formula  symmetry  functional  remark  result
HfZrNiSi3  Amm2, no. 38  DFT-PBEsol  -  ΔH<sub>f</sub> -0.6 eV atom⁻¹
hexagonal intermetallic YMnPb  P6<sub>3</sub>/mmc, no. 194  DFT-r2SCAN  without LO-TO splitting  ω<sub>max</sub>(Γ) 190 1/cm
WCo5  P-62m  DFT-PBEsol  -  mean density of states in a window of roughly ±0.2 eV centred on E<sub>F</sub> 1.019 states/eV per atom; spin polarisation near the Fermi level -20.01 %; highest spin moment of any atom 0.869 μ_B
HfPt2S2Se4  Cm  PET-OMAD-S+D3(BJ) (machine-learned potential)  doubtful: it relaxed to a cell whose proportions differ from the given one's by over 8%  volume 19 Å³ per atom